Formula, System, Theory, Remark, Isotropic HFCC of titanium-47 [MHz], Dipolar hyperfine constant T for ⁴⁷Ti (A∥ = a_iso + 2T) [MHz], CQ(⁴⁷Ti) [MHz], Spin density integrated over the atom's Voronoi cell [electrons]
anatase (TiO₂), "defect pair of substitutional fluorine on the oxygen site and substitutional magnesium on the titanium site, charge 0, spin 1/2, about C2v symmetry, nucleus: Ti with 6 O at 1.84 to 2.07 Å, 2.07 Å from the atom with the most spin, mean of 2 alike", PBEsol on HSE06 geometries, this charge is never the stable one, 2.67, -0.14, 14.0, -0.022